DFT results

crystal, system, theory, remark, result
bilayer of BiTeBr (Te-Bi-Br from the bottom) in AbC CaB stacking, "sites lettered from the bottom, anions in capitals", optB86b-vdW, not checked against measurements; sensitive to the choice of valence shells, energy relative to AbC AbC stacking 93.20 meV per unit cell; interlayer spacing between the facing atomic planes 3.839 Å
a bilayer of SnSSe (Se-Sn-S from the bottom) on ZrSe2 in AbC CaB stacking, "sites lettered from the bottom, anions in capitals, strained to a common lattice", LDA, "not checked against measurements; rough, as the gap is nearly or fully closed", energy relative to AbC AbC stacking 89.52 meV per unit cell; interlayer spacing between the facing atomic planes 3.526 Å; electrostatic potential step (vacuum above minus below) -109.9 mV